Simulation summary

## CH2 adsorbed on F-precovered Mo(110) with 10.7 F atoms per nm², simulation cell of 1.12 nm² in the surface plane
rev-vdW-DF2 results
remark: the layer rearranges into a higher form than its reference, and a lower one may exist; the layer has a lower arrangement that the search missed
closest C(ads)–Mo(surf) contact: 2.19 Å
closest H(ads)–Mo(surf) contact: 2.05 Å
longest C-H bond length in the adsorbate: 1.15 Å